{"compound": "Li6SbAs", "space_group": "P4/mmm", "system": "superlattice with a 1 + 1 repeat", "method": "PET-MAD-S 1.6+D3(BJ) (machine-learned potential)", "mean atomic volume [A^3/atom]": 15.2}
{"compound": "lithium lanthanum ruthenium oxide (LiLa2RuO6)", "space_group": "C2/m", "method": "DFT-r2SCAN", "remark": "not the ground state", "lowest ω_opt(Γ) (< 0 if imaginary) [cm⁻¹]": 88.27}
{"compound": "molybdenum bromide (MoBr6)", "space_group": "R-3", "system": "8 GPa", "method": "rVV10", "lowest ω_opt(Γ) (< 0 if imaginary) [cm⁻¹]": 73.22}
{"compound": "Zr2Ni2GeSi", "space_group": "P4mm", "method": "r2SCAN-L", "E_form [eV per atom]": -0.78}
{"compound": "MgTiIrAl intermetallic", "space_group": "F-43m", "system": "+2.4% (001) biaxial strain, out-of-plane dimension fixed", "method": "DFT-HSE06", "calculated VBM–CBM gap [eV]": 1.49}
{"compound": "PtPd2Cd", "space_group": "P4/mmm", "method": "r2SCAN+SOC", "mean atomic volume [A^3/atom]": 15.9}
{"compound": "PdNiAuIn intermetallic", "space_group": "Pmmm", "system": "ε_biax = -2% in the (001) plane", "method": "HSE03", "calculated VBM–CBM gap [eV]": 0.00}
{"compound": "nickel gallium oxide (NiGaO3)", "space_group": "P6_3/mmc", "system": "ε_biax = +1% in the (11-20) plane", "method": "HSEsol", "net magnetization [Bohr magnetons per atom]": 0.20}
{"compound": "scandium nickel arsenide (Sc2NiAs)", "space_group": "Amm2", "system": "-3% (001) biaxial strain, out-of-plane dimension fixed", "method": "DFT-HSE06", "lowest ω_opt(Γ) (< 0 if imaginary) [cm⁻¹]": 147.0}
{"compound": "SrMg5N2Sb2", "space_group": "I4/mmm", "method": "DFT (LDA)", "highest phonon frequency at q = 0 for the cell used in the calculation [cm⁻¹]": 499.5}
{"compound": "Hg3PbS4", "space_group": "P-43m", "method": "N12-SX", "calculated VBM–CBM gap [eV]": 1.26}
{"compound": "ScZrRuZn intermetallic", "space_group": "F-43m", "method": "MACE-MPA-0 (machine-learned potential)", "bulk modulus B0 [GPa]": 119}
{"compound": "strontium lanthanum aluminum carbide (SrLa2AlC)", "space_group": "P4/mmm", "method": "DFT-r2SCAN", "mean atomic volume [A^3/atom]": 29.0}
{"compound": "cubic boron monoarsenide", "space_group": "F-43m", "system": "ε_biax = +2% in the (110) plane", "method": "PET-OMat-S (machine-learned potential)", "lowest ω_opt(Γ) (< 0 if imaginary) [cm⁻¹]": 653.9, "average κL at 300 K [W/mK]": 950.4, "mean phonon thermal conductivity κph at 300 K, excluding phonon-isotope scattering [W/mK]": 1078, "experimental value": "unstrained BAs (F-43m): thermal conductivity = 1000 W/(m K)"}
{"compound": "scandium aluminum phosphide (ScAl4P5)", "space_group": "I-4", "method": "DFT-PBEsol", "mean atomic volume [A^3/atom]": 21.4}
{"compound": "Pb2MgSnTe4", "space_group": "R-3m", "method": "DFT-r2SCAN", "mean atomic volume [A^3/atom]": 32.1}
{"compound": "cesium sodium lithium selenide (CsNaLi2Se2)", "space_group": "P4mm", "method": "DFT-PBEsol", "hole effective mass (harmonic mean over directions) [mₑ]": 0.872, "shear modulus (VRH average) [GPa]": 9.28, "E_Hill [GPa]": 24.24, "second-order elastic constant C11 [GPa]": 48.80, "second-order elastic constant C12 [GPa]": 2.92}
{"compound": "ScCu4Au", "space_group": "F-43m", "method": "DFT-r2SCAN", "lowest ω_opt(Γ) (< 0 if imaginary) [cm⁻¹]": 98.41}
{"compound": "Ba2V2Se2OF2", "space_group": "I4/mmm", "system": "+1.5% strain applied along the [100] axis", "method": "LDA (VWN)", "remark": "not the ground state", "calculated VBM–CBM gap [eV]": 0.00}
{"compound": "2H-AuAlO2", "space_group": "P63/mmc", "system": "on the lattice of InAlO2", "method": "DFT-r2SCAN", "nearest-neighbor distance averaged over all atoms [Å]": 2.016, "mean Au-site bond distance (CN = 2) [Å]": 2.242}
{"compound": "Mg3HgS3Te", "space_group": "Pmm2", "method": "r2SCAN+SOC", "mean atomic volume [A^3/atom]": 25.6}
{"compound": "zinc blende magnesium selenide", "system": "ε_biax = -1.2% in the (001) plane", "method": "DFT-r2SCAN", "mean atomic volume [A^3/atom]": 26.0}
{"compound": "strontium lead tin oxide (Sr2PbSnO)", "space_group": "P4/mmm", "method": "MACE-MPA-0 (machine-learned potential)", "E_form [eV per atom]": -1.24}
{"compound": "SrLaPt2Ga2 intermetallic", "space_group": "P-3m1", "method": "vdW-DF", "remark": "doubtful: it includes the strain energy of another functional's geometry", "E_form [eV per atom]": -0.97}